DFT results

## MoO2I2* → MoO2I* + I* on Mo(321) precovered with 12.6 NH/nm², 1.11 nm² cell
rev-vdW-DF2 results
remark: this method missed its lab check on clean surfaces' barriers
ETS − E(gas-phase reactant): -3.63 eV
ΔΔE_TS (covered − clean, each vs. gas phase): 3.24 eV

## CO2* decomposition into CO* and O* on ruthenium (10-15) precovered with 8.9 CO nm⁻², 1.35 nm² cell
r2SCAN+rVV10//rev-vdW-DF2 results
remark: the same calculation in rev-vdW-DF2 missed its lab check on clean surfaces' barriers; the layer rearranges into a higher form than its reference, and a lower one may exist; the search may have missed a lower arrangement of the layer; any barrier to entering the layer is left out
ETS − E(gas-phase reactant): 0.06 eV